Computed values

We ran HSE12 on monoclinic InAl4As2Sb3 (Cm) and found that its computed direct gap Eg,dir is 1.809 eV.
We ran HSE06 hybrid DFT on a (100)-oriented tetragonal ordered Hg0.2Zn0.8Te surface (I-4m2) (thickness t = 4.4 Å) and found that its computed direct gap Eg,dir is 2.539 eV.
We ran HSE06 hybrid DFT on the (100) surface of In2BSb3 (I-4m2) (4.2 Å film) and found that its computed direct gap Eg,dir is 0.611 eV.
When cubic MgZrIrIn (F-43m) is calculated with r2SCAN meta-GGA, the computed direct gap Eg,dir is 1.526 eV.
When an ultrathin sheet of orthorhombic ZrF4 (Ccce) (3-layer slab) is calculated with r²SCAN+D3(BJ)-ATM, the computed direct gap Eg,dir is 6.280 eV.
When a (100)-oriented tetragonal AuAsO4 surface (I-4) (thickness t = 9.0 Å) is calculated with HSE06 hybrid DFT, the computed direct gap Eg,dir is 3.396 eV.
When the (10-11) surface of Ba2SeH2 (P-3m1) (6.9 Å film) is calculated with HSE06 hybrid DFT, the computed direct gap Eg,dir is 3.075 eV.
When an ultrathin sheet of monoclinic Sb4S2SeTe3 (Cm) (1-layer) is calculated with HISS+SOC, the computed direct gap Eg,dir is 1.237 eV.
We ran N12 on the (010) surface of Ba2ThCu2S5 (C2/m) (8.1 Å film) and found that its computed direct gap Eg,dir is 1.184 eV.
We ran HSE06+D3 on an ultrathin sheet of monoclinic HfSn3S5Se3 (Pm) (2-layer slab) and found that its computed direct gap Eg,dir is 1.651 eV.
We ran HISS on the (100) surface of Ca2CrN3 (P-1) (9.4 Å film) and found that its computed direct gap Eg,dir is 2.625 eV.
We ran HSE06 hybrid DFT on orthorhombic LaCN2F (Cmcm) and found that its computed direct gap Eg,dir is 3.974 eV.
When a (100)-oriented tetragonal Rb2KTcO4 surface (I-4) (thickness t = 15.8 Å) is calculated with r2SCAN meta-GGA, the computed direct gap Eg,dir is 0.586 eV.
When an ultrathin sheet of monoclinic ZrSn3Se8 (P2/m) (2-layer slab) is calculated with HSE06+D3, the computed direct gap Eg,dir is 1.342 eV.
When monoclinic BaH4O2Br2 (C2/c) is calculated with HSE12s, the computed direct gap Eg,dir is 5.774 eV.
We ran GW (G₀W₀@PBEsol) on a (101)-oriented α-NaAlH4 surface (thickness t = 4.5 Å) (remark: doubtful) and found that its computed direct gap Eg,dir is 8.460 eV.